First-principles data

harmonic transition-state theory on RPBE//rev-vdW-DF2 run on the reaction CH3CHC* → CH2CHC* + H* on Rh(100) finished: log10 k_fwd (s⁻¹) at 200 °C = 6.2, log10 k_fwd (s⁻¹) at 300 °C = 7.3, log10 k_fwd (s⁻¹) at 400 °C = 8.1, log10 of the backward rate constant in site⁻¹ s⁻¹ at 300 °C and unit coverages = 7.7
r²SCAN ΔSCF on r²SCAN+rVV10 geometries run on bare, unpassivated (-111) surface of the monoclinic polymorph of HfO2, C atom (bonded to 2 H, C and S) of intact adsorbed BuSH, adsorbed at an areal density of 0.76/nm² (remark: its lab check passed, but had no case like this) finished: binding energy E_b of the carbon 1s level with respect to the vacuum level of the surface without adsorbates (calibrated to one measured line) = 290.78 eV
HSE06 run on hexagonal boron nitride, Si_B-Be_B complex, at the measured lattice, charge +1, spin 1/2, about C1 symmetry, nucleus: B with 3 N at 1.42 to 1.46 Å, 1.46 Å from the atom with the most spin (remark: in a test radical the isotropic part was over 25% off the all-electron value) finished: a_iso(¹¹B) = -19.1 MHz, axial part b of the boron-11 hyperfine tensor (where A∥ = a + 2b) = 3.05 MHz
LAK on r²SCAN geometries run on amorphous mixed oxide of indium, gallium and zinc in the atomic proportions 2:1:2, O atom (bonded to 2 In and 1 Zn; 3.06 Å from the defect) at an O vacancy holding two H (charge +2; as one H on metal and a hydroxyl; the missing O was bonded to 3 In and 1 Zn; nearest metals Zn at 1.9 Å, In at 2.1 Å, In at 2.2 Å, Ga at 3.7 Å and In at 3.8 Å) (remark: such values missed their lab check; a learned potential made the glass) finished: nuclear quadrupole coupling constant C_Q of ¹⁷O = 3.56 MHz
r²SCAN+rVV10 run on hexagonal wurtzite Al0.75Sc0.25N with a cation-site Ti fraction of 8.33% and an anion-site C fraction of 8.33%, 0 GPa, one Al32Sc12Ti4C4N44 quasirandom supercell, spatially uniform +P to −P switching through P6_3/mmc (remark: not checked against measurements) finished: switching barrier E_b = 92.1 meV per formula unit, E_reversed − E_initial (dopants fixed in place) = 29.7 meV per formula unit, ½ΔP on switching, c-axis component = 109.1 μC/cm2
rev-vdW-DF2 run on transition state for diffusion of C into the stepped Ru(10-15) surface, carbon coverage 1.0 nm⁻², connecting the most favorable sites at most 2.15 Å and 2.15–4.3 Å beneath the surface finished: largest host-lattice atomic displacement u_max = 0.51 Å, host-lattice strain energy = 2.04 eV
r²SCAN run on amorphous mixed oxide of indium, gallium and zinc in the atomic proportions 1:3:6, 12 O atoms (those within 4 Å of the defect) at an O vacancy (charge +2; the missing O was bonded to 1 Ga and 2 Zn; nearest metals Zn at 2.3 Å, Zn at 2.4 Å, Zn at 2.9 Å, Ga at 3.0 Å and Ga at 3.1 Å) (remark: not checked against measurements; a learned potential made the glass; includes a lasting rearrangement of the glass; without the cell's charged background, about 0.2 eV higher per unit of positive charge) finished: mean initial-state ΔE_B(O 1s) relative to the same atoms with no defect = 0.21 eV
rev-vdW-DF2 run on H-terminated Si0.5Ge0.5(100)-(2×1) (one H per dimer atom), band of the symmetric C-H stretch of CH3 bonded to C (3 modes per cell) at the reacting site after the step Si-H* + Hf(NEtMe)4 → Si-Hf(NEtMe)3* + HNEtMe, cell covering 1.2 square nanometres (remark: not checked against measurements; one random arrangement of the alloy; the product may have lower forms) finished: per-cell infrared absorption intensity for light polarized normal to the surface = 13 km/mol
r²SCAN run on Ta2N (P-31m), P migration by the interstitial mechanism, at rest P takes a site of N and pushes that atom out, at the highest saddle for diffusion in three dimensions, P next to 6 Ta and 1 N, host N displaced off the lattice sites (remark: rough, from a coarse k-mesh) finished: defect relaxation volume = 19.1 Å3
RPBE//rev-vdW-DF2 run on Ru(CO)5 adsorbed on Al-terminated RuAl(100) precovered with 6.2 CO per nm², 1.61 nm² cell (remark: the same calculation in rev-vdW-DF2 missed its lab check on clean surfaces) finished: energy of adsorption (negative = exothermic) = 0.15 eV, adsorption energy relative to that on the clean surface (positive = destabilized) = 0.55 eV
r²SCAN run on amorphous mixed oxide of indium, gallium and zinc in the atomic proportions 1:4:1, O atom (bonded to 1 In, 1 Ga and 1 Zn; 3.15 Å from the defect) at interstitial H (charge -1; as H on metal; nearest metals Ga at 1.6 Å, Zn at 2.7 Å, Ga at 3.1 Å, Ga at 3.2 Å and Zn at 3.3 Å) (remark: not checked against measurements; a learned potential made the glass; usually not the lowest form at this charge; without the cell's charged background, about 0.2 eV higher per unit of positive charge; with the core hole its sign may differ) finished: initial-state O 1s binding energy relative to the average for oxygen in the defect-free film = 0.02 eV, O 1s binding energy shift without final-state effects, relative to the same atom in the absence of the defect = -0.02 eV
r²SCAN+rVV10 run on Hf0.5Zr0.5O2:Zn,W (6.25 and 6.25 cat%, respectively) in the monoclinic P21/c phase, cell and ions relaxed to zero stress, single Hf14Zr14Zn2W2O64 SQS cell (remark: not checked against measurements) finished: mean high-frequency relative permittivity = 4.87
B3LYP-D4/C-PCM run on intermediate II of the aqueous-phase, NH3-assisted hydrolysis of Si–N in Si(CH3)(NH2)2–NHSiH3 (SiCN cluster), 3 further explicit waters, etchant at 1 mol/L, associative path; at this point: adduct finished: Si-N bond distance (bond to the leaving group) = 1.747 Å, length of the new Si-O bond = 1.773 Å, angle of the new bond relative to the bond to the leaving group = 90 °
DD-PBE0 run on interstitial O in amorphous In-Ga-Zn-O with an In:Ga:Zn atomic ratio of 5:1:6 (remark: a learned potential made the glass; not checked against measurements, and a related check on crystals missed) finished: standard deviation of the ε(0/-2) transition level across defect sites = 0.14 eV, site-to-site standard deviation of the charge transition level ε(0/-2) relative to the VBM = 0.13 eV
DD-PBE0 on HSE06 geometries run on wurtzite AlN (P63mc), Tc on Al's site, charge -1, spin 5/2, about C3v symmetry, nucleus: N with 4 Al at 1.89 to 1.90 Å, 3.16 Å from the atom with the most spin finished: ¹⁴N Fermi contact hyperfine constant = 2.32 MHz, dipolar hyperfine coupling T of ¹⁴N (A∥ = A_iso + 2T) = 0.36 MHz, e²Qq/h (¹⁴N) = -0.05 MHz, N↑ − N↓ in the atom's Voronoi cell = 0.033 electrons
r²SCAN ΔSCF on HSE06 geometries run on a-HfO2-coated a-Al2O3, O atom (bonded to 3 Al at 1.76 to 1.83 Å; 2.5 Å from the defect's centre; 3.8 Å into the amorphous Al2O3 from the other interface) at an O vacancy (charge +2; 5.1 Å into the amorphous Al2O3 from the interface) in a stack (remark: atoms' shifts narrowly missed their lab check; one small model of the interface; includes a wider rearrangement of the stack) finished: change in the same atom's O 1s binding energy on introducing the defect = 0.58 eV